First-principles data

| Crystal | Symmetry | Case | Theory | Result |
|---|---|---|---|---|
| indium germanate | C2/m, #12 | temperature: 300 | PET-OMat, anharmonic (SCPH), on a structure that the potential relaxed and DFT didn't | lowest static frequency in the superlattice at 300 K by SCPH in a learned potential 32 cm⁻¹; static frequency of the softest mode that doubles the cell at 300 K by SCPH in a learned potential 32 cm⁻¹; static frequency of the lowest optical mode at Γ, if it's polar, at 300 K by SCPH in a learned potential 58 cm⁻¹; anharmonicity σ, with zero-point motion, at 300 K by SCPH in a learned potential 0.242; vibrational free energy at 300 K by SCPH in a learned potential 33.6 meV per atom; temperature from which it is stable by SCPH in a learned potential 160 K |
| Rh7Ti4Si6 | Im-3m, #229 | temperature: 300 | PET-MAD, anharmonic (SCPH), on a structure that the potential relaxed and DFT didn't | lowest static frequency in the superlattice at 300 K by SCPH in a learned potential 49 cm⁻¹; static frequency of the softest mode that doubles the cell at 300 K by SCPH in a learned potential 49 cm⁻¹; anharmonicity σ, with zero-point motion, at 300 K by SCPH in a learned potential 0.21; vibrational free energy at 300 K by SCPH in a learned potential 0.5 meV per atom; temperature from which it is stable by SCPH in a learned potential 0.0 K; anharmonicity σ, without zero-point motion, at 300 K by SCPH in a learned potential 0.20 |
| BiCd4O10B3 | Cm, #8 | temperature: 300 | PET-MAD, anharmonic (SCPH), on a structure that the potential relaxed and DFT didn't | lowest static frequency in the superlattice at 300 K by SCPH in a learned potential -34 cm⁻¹; static frequency of the softest mode that doubles the cell at 300 K by SCPH in a learned potential -4 cm⁻¹; static frequency of the lowest optical mode at Γ, if it's polar, at 300 K by SCPH in a learned potential -34 cm⁻¹; anharmonicity σ, with zero-point motion, at 300 K by SCPH in a learned potential 0.27; anharmonicity σ, without zero-point motion, at 300 K by SCPH in a learned potential 0.28 |
| Pt3Y7 | P63mc, #186 | temperature: 300 | PET-OMat, anharmonic (SCPH), on a structure that the potential relaxed and DFT didn't | lowest static frequency in the superlattice at 300 K by SCPH in a learned potential 17 cm⁻¹; static frequency of the softest mode that doubles the cell at 300 K by SCPH in a learned potential 23 cm⁻¹; anharmonicity σ, with zero-point motion, at 300 K by SCPH in a learned potential 0.27; vibrational free energy at 300 K by SCPH in a learned potential -62.9 meV per atom; temperature from which it is stable by SCPH in a learned potential 0.0 K; anharmonicity σ, without zero-point motion, at 300 K by SCPH in a learned potential 0.26 |
| Ga3LaB4O12 | R32, #155 | temperature: 300 | PET-MAD, anharmonic (SCPH), on a structure that the potential relaxed and DFT didn't | lowest static frequency in the superlattice at 300 K by SCPH in a learned potential 24 cm⁻¹; static frequency of the softest mode that doubles the cell at 300 K by SCPH in a learned potential 50 cm⁻¹; static frequency of the lowest optical mode at Γ, if it's polar, at 300 K by SCPH in a learned potential 24 cm⁻¹; anharmonicity σ, with zero-point motion, at 300 K by SCPH in a learned potential 0.22; vibrational free energy at 300 K by SCPH in a learned potential 77.1 meV per atom; temperature from which it is stable by SCPH in a learned potential 0.0 K |
| Ag3PSe4 | Pmn21, #31 | temperature: 300 | PET-OMAD, anharmonic (SCPH), on a structure that the potential relaxed and DFT didn't | lowest static frequency in the superlattice at 300 K by SCPH in a learned potential 19 cm⁻¹; static frequency of the softest mode that doubles the cell at 300 K by SCPH in a learned potential 19 cm⁻¹; anharmonicity σ, with zero-point motion, at 300 K by SCPH in a learned potential 0.33; vibrational free energy at 300 K by SCPH in a learned potential -50.3 meV per atom; temperature from which it is stable by SCPH in a learned potential 0.0 K; anharmonicity σ, without zero-point motion, at 300 K by SCPH in a learned potential 0.33 |
| NiSc3Si3 | C2/m, #12 | temperature: 300 | PET-MAD, anharmonic (SCPH), on a structure that the potential relaxed and DFT didn't | lowest static frequency in the superlattice at 300 K by SCPH in a learned potential 60 cm⁻¹; static frequency of the softest mode that doubles the cell at 300 K by SCPH in a learned potential 68 cm⁻¹; anharmonicity σ, with zero-point motion, at 300 K by SCPH in a learned potential 0.19; vibrational free energy at 300 K by SCPH in a learned potential 8.5 meV per atom; temperature from which it is stable by SCPH in a learned potential 0.0 K; anharmonicity σ, without zero-point motion, at 300 K by SCPH in a learned potential 0.19 |
| Er3Tl4 | R-3 | temperature: 300 | PET-OMat, anharmonic (SCPH), on a structure that the potential relaxed and DFT didn't | lowest static frequency in the superlattice at 300 K by SCPH in a learned potential 16 cm⁻¹; static frequency of the softest mode that doubles the cell at 300 K by SCPH in a learned potential 18 cm⁻¹; anharmonicity σ, with zero-point motion, at 300 K by SCPH in a learned potential 0.27; vibrational free energy at 300 K by SCPH in a learned potential -92.5 meV per atom; temperature from which it is stable by SCPH in a learned potential 0.0 K; anharmonicity σ, without zero-point motion, at 300 K by SCPH in a learned potential 0.27 |
| TiNb4Mo3 | P4/mmm | temperature: 300 | PET-MAD, anharmonic (SCPH), on a structure that the potential relaxed and DFT didn't | lowest static frequency in the superlattice at 300 K by SCPH in a learned potential 24 cm⁻¹; static frequency of the softest mode that doubles the cell at 300 K by SCPH in a learned potential 24 cm⁻¹; anharmonicity σ, with zero-point motion, at 300 K by SCPH in a learned potential 0.12; vibrational free energy at 300 K by SCPH in a learned potential -18.4 meV per atom; temperature from which it is stable by SCPH in a learned potential 0.0 K; anharmonicity σ, without zero-point motion, at 300 K by SCPH in a learned potential 0.12 |